DFT results

## Mg3Al3InSc2O12 (space group Cm), biaxially strained by +1.5% in the (001) plane, cell otherwise fixed
PET-OMat-S (machine-learned potential) results
E(ε) − E(0): 5.574 meV atom⁻¹
mean biaxial stress (tension positive): 5.125 GPa

## CaCl2 (space group Fm-3m)
r²SCAN+rVV10 results
lowest zone-centre optic mode frequency (negative when imaginary): 165.2 cm-1

## VSeTe, two-dimensional crystal
PBE results
largest atomic spin magnetic moment: 1.011 μ_B

## FeLiCs4Br8 (space group P4/mmm), (001)-plane biaxial strain: +3%
PBEsol results
net spin moment: 0.21 Bohr magnetons per atom

## lead titanate (PbTiO3) (space group P4mm), (001)-plane biaxial strain: +1.2%
LDA results
(001) out-of-plane strain: -1.757 %

## Hf4CoCu (space group C2/m)
PBE results
E_form: -0.19 eV/atom

## MoTi (space group Cmmm), +2.25% shear deformation between [100] and [010]
PBEsol results
remark: without LO-TO splitting
highest phonon wavenumber at q = 0 (without LO–TO splitting): 236 cm-1

## InAu4P (space group F-43m)
MACE-MPA-0 (machine-learned potential) results
remark: without LO-TO splitting
highest phonon wavenumber at q = 0 (without LO–TO splitting): 197 cm-1

## tetragonal Nb5Ge3, (001)-plane biaxial strain: -1%
r2SCAN results
computed band gap: 0.00 eV
experimental value: unstrained Nb5Ge3 (I4/mcm): band gap 0 eV (a metal, no gap)

## RuWO4 (space group Cmmm), (001)-plane biaxial strain: +1.2%
PBE results
lattice parameter a: 6.899 Å
unit cell dimension b: 6.992 Å
c lattice constant: 2.797 Å
density ρ: 8.588 g/cm^3
mean nearest-neighbor separation: 1.989 Å
shortest Ru–neighbor distance in the first coordination shell: 2.045 Å

## molybdenum trifluoride (MoF3) (space group R-3c)
PBEsol results
net spin moment: 0.00 Bohr magnetons per atom

## NbBiTe4 (space group P-6m2), using the BiVTe4 cell parameters
PBE+D3(BJ) results
mean nearest-neighbor separation: 2.967 Å
mean distance between the niobium site and the 6 closest atoms: 2.786 Å

## ThCN (space group C2/m), -1% biaxial strain in the (100) plane
HSE06 results
computed band gap: 2.21 eV

## cadmium iodide (CdI2), two-dimensional crystal, under an in-plane biaxial strain of +2.25%
PBEsol results
remark: without LO-TO splitting
highest phonon wavenumber at q = 0 (without LO–TO splitting): 138 cm-1

## CuBa2HgO4 (space group P4/mmm), (001)-plane biaxial strain: -1.5%
LDA results
lowest zone-centre optic mode frequency (negative when imaginary): 64.07 cm-1

## GeSi3C4 (space group P3m1), using the SnSi3C4 cell parameters
GFN1-xTB (tight binding) results
computed band gap: 2.57 eV

## ZrPbO2Se (space group P4/mmm), using the BaZrO2Se cell parameters
PBEsol results
single-crystal elastic constant C33: 180.1 GPa
single-crystal elastic constant C44: 23.61 GPa
νH: 0.276
longitudinal wave velocity of the polycrystalline aggregate: 4.736 km/s
shear sound speed (polycrystalline): 2.636 km/s
Debye temperature from elastic wave velocities: 325.9 K

## monoclinic indium monoselenide
LDA results
remark: doubtful: it relaxed to a cell whose proportions differ from the given one's by over 8%
lowest zone-centre optic mode frequency (negative when imaginary): 47.68 cm-1

## Zn3HgCdTe5 (space group Cm), +3% uniaxial strain parallel to [001]
HSE06@PBE results
computed lowest direct bandgap: 1.349 eV

## WSeTe (space group P3m1), biaxially strained by -3.6% in the (0001) plane, cell otherwise fixed
rev-vdW-DF2 results
remark: doubtful
computed band gap: 0.23 eV

## AlGa4PAs4 (space group I-4m2)
r²SCAN+D3(BJ) results
V/N: 22.0 Å³/atom

## SnTiBa2O6 (space group Fm-3m)
r2SCAN results
V/N: 13.4 Å³/atom

## SnSi2O6 (space group C222), under 4 GPa pressure
HSE03 results
computed band gap: 4.82 eV

## NbVO5 (space group Pm), (001)-plane biaxial strain: +1.6%
PBE results
remark: doubtful
me*: 1.03 m₀